PBEsol ΔSCF on r2SCAN+rVV10 geometries gives a C atom (bonded to 3 H and C; one of 4 alike) of intact adsorbed (di-sec-butylamino)silane on bare Cu(111) (coverage 1.14 per nm²) (remark: its lab check passed, but had no case like this; the hole is probably overscreened in this small cell) a C 1s core-level binding energy relative to EF (calibrated against one experimental peak) of 284.99 eV.
r2SCAN ΔSCF on r2SCAN+rVV10 geometries gives a C atom (in CH3Zn; bonded to 3 H and Zn) of reacted ZnMe2 (split into CH3Zn (on Ge) and CH3 (on Si)) on dimerized (100) surface of Si0.5Ge0.5 with (2×1) periodicity and one hydrogen atom adsorbed on each dimer atom (coverage 0.82 per nm²) (remark: its lab check passed, but had no case like this; one random arrangement of the alloy; other products may be lower; a charge-transfer final state, so the main line may lie higher) a C 1s BE (vs. E_vac of the adsorbate-free surface, one-point calibration to experiment) of 288.56 eV.
RPBE ΔSCF on r2SCAN+rVV10 geometries predicts that a C atom (bonded to O and Co, and to Co of the surface) of intact adsorbed Co2(CO)8 on adsorbate-free CoSi2(111) cut to expose an intact Si-Co-Si sandwich layer (coverage 0.91 per nm²) (remark: its lab check passed, but had no case like this; at best metastable, as a reacted form is lower) has a C 1s core-level binding energy relative to EF (calibrated against one experimental peak) of 284.97 eV.
r2SCAN ΔSCF on r2SCAN+rVV10 geometries predicts that a C atom (bonded to H and 2 C, and to Co of the surface; one of 3 alike) of intact adsorbed benzotriazole on bare Co(0001) (coverage 1.19 per nm²) (remark: its lab check passed, but had no case like this) has a C 1s core-level binding energy relative to EF (calibrated against one experimental peak) of 284.59 eV.
r2SCAN ΔSCF on r2SCAN+rVV10 geometries gives a C atom (bonded to 3 H and Al; C-Al 1.95 Å) of intact adsorbed AlMe3 on clean monoclinic HfO2(001) surface (coverage 0.95 per nm²) (remark: its lab check passed, but had no case like this; the surface is metastable, as it has a lower form; at best metastable, as a reacted form is lower) a C 1s BE (vs. E_vac of the adsorbate-free surface, one-point calibration to experiment) of 288.45 eV.
PBEsol ΔSCF on r2SCAN+rVV10 geometries gives a C atom (bonded to 3 H and N; one of 4 alike) of intact adsorbed Zr(NEtMe)4 on bare monoclinic ZrO2(-111) (coverage 0.75 per nm²) (remark: its lab check passed, but had no case like this) a C 1s BE (vs. E_vac of the adsorbate-free surface, one-point calibration to experiment) of 290.09 eV.
HSE06 ΔSCF on r2SCAN+rVV10 geometries predicts that a C atom (bonded to 3 H and Si; C-Si 1.83 Å; one of 2 alike) of intact adsorbed SiMe3Cl on bare β-Si3N4(10-10) (coverage 0.76 per nm²) (remark: its lab check passed, but had no case like this; at best metastable, as a reacted form is lower) has a C 1s BE (vs. E_vac of the adsorbate-free surface, one-point calibration to experiment) of 290.16 eV.
r2SCAN ΔSCF on r2SCAN+rVV10 geometries gives a surface C atom (bonded to 3 Si, and to B of the adsorbate; 0.1 Å above the adsorbate-free surface's top heavy atom) beside reacted BCl3 (split into BCl2 (on C and Si) and Cl (on Si)) on non-passivated (11-20) surface of 4H-SiC (coverage 0.93 per nm²) (remark: its lab check passed, but had no case like this; other products may be lower) a C 1s BE (vs. E_vac of the adsorbate-free surface, one-point calibration to experiment) of 288.86 eV, an EB(C 1s) − EB(substrate C 1s) of 1.05 eV, a C 1s CLS in the initial-state approximation, relative to the substrate peak of 0.84 eV and a final-state term of ΔEB(C 1s) relative to the substrate peak of 0.21 eV.
RPBE ΔSCF on r2SCAN+rVV10 geometries predicts that a C atom (in C2H6FSi; bonded to 3 H and Si, and to Mo of the surface) of reacted SiMe3F (split into C2H6FSi (on Mo) and CH3 (on Mo)) on pristine molybdenum (110) substrate (coverage 0.89 per nm²) (remark: its lab check passed, but had no case like this; other products may be lower) has a C 1s core-level binding energy relative to EF (calibrated against one experimental peak) of 284.01 eV.
PBEsol ΔSCF on r2SCAN+rVV10 geometries predicts that a C atom (bonded to 3 H and C; one of 4 alike) of intact adsorbed SiH2(NEt2)2 on bare, distorted (100) surface of cubic TaN (coverage 0.65 per nm²) (remark: its lab check passed, but had no case like this; the thin slab distorts; the surface is metastable, as it has a lower form; the slab is probably too thin, so it may be 0.4 eV off; the hole is probably overscreened in this small cell) has a C 1s core-level binding energy relative to EF (calibrated against one experimental peak) of 286.26 eV.
RPBE ΔSCF on r2SCAN+rVV10 geometries predicts that a C atom (bonded to 3 H and C; one of 2 alike) of intact adsorbed iPrOH on pristine palladium (111) substrate (coverage 0.95 per nm²) has a C 1s core-level binding energy relative to EF (calibrated against one experimental peak) of 284.31 eV.
PBEsol ΔSCF on r2SCAN+rVV10 geometries predicts that a C atom (in C3H9O4Si; bonded to 3 H and Si) of the adsorbed product of the step O-SiHMe(OEt)* + O3 → O-SiMe(OEt)(OOOH)* (earlier: SiHMe(OEt)2 binds at O-H and loses OEt as EtOH) on α-cristobalite SiO2 (101) with silanol number αOH = 4.9 nm⁻² (single silanols) (coverage 0.61 per nm²) (remark: its lab check passed, but had no case like this; the product may have lower forms) has a C 1s BE (vs. E_vac of the adsorbate-free surface, one-point calibration to experiment) of 290.42 eV.